{"formula": "rhombohedral Zn3CaCs4F12", "sg": "R-3m, No. 166", "xc": "r2SCAN shifted to the HSE06 gap", "long-wavelength refractive index": 1.52, "ε∞": 2.31, "RI at 589 nm": 1.53, "long-wavelength Δn": 0.003, "Δn(589 nm)": 0.003, "Abbe number Vd": 91}
{"formula": "orthorhombic LaB", "sg": "Cmcm, No. 63", "xc": "r2SCAN+rVV10", "average Bader volume of La [Å³]": 30.6, "average Bader volume of B [Å³]": 13.7}
{"formula": "monoclinic Ti4NiTe8", "sg": "C2/m, No. 12", "xc": "HSE06 hybrid DFT", "calculated electronic band gap [eV]": 0.00}
{"formula": "tetragonal tungsten bronze Ta5CeK2O15", "xc": "r2SCAN+U", "CBM effective mass [m0]": 0.94}
{"formula": "monoclinic Ga4Ca3Ge4", "sg": "C2/m, No. 12", "xc": "r2SCAN meta-GGA", "density of states at the Fermi level [per eV per atom]": 0.25}
{"formula": "orthorhombic Ti4La3O12", "sg": "Amm2, No. 38", "xc": "r2SCAN+U", "plasma energy [eV]": 1.73, "root mean square (RMS) electron velocity on the Fermi surface [×10⁵ m/s]": 2.89, "bulk resistivity × electron mean free path [×10⁻¹⁶ Ω m²]": 48.1, "minimum plasma frequency [eV]": 1.63, "largest principal value of ωp [eV]": 1.87, "ρλ along the most favorable axis [×10⁻¹⁶ Ω m²]": 43.4}
{"formula": "rhombohedral CeLi2NaBr6", "sg": "R3, No. 146", "xc": "r2SCAN+U shifted to the HSE06 gap", "long-wavelength refractive index": 1.69, "ε∞": 2.87, "RI at 589 nm": 1.71, "long-wavelength Δn": 0.007, "Δn(589 nm)": 0.008, "Abbe number Vd": 49}
{"formula": "tetragonal Ga2InSr2", "sg": "P4/mbm, No. 127", "xc": "r2SCAN meta-GGA", "color coordinate L*": 79, "CIELAB a* (+ red, − green)": -1, "b* coordinate in CIELAB colour space": 5, "chroma in the CIE L*a*b* colour space": 5}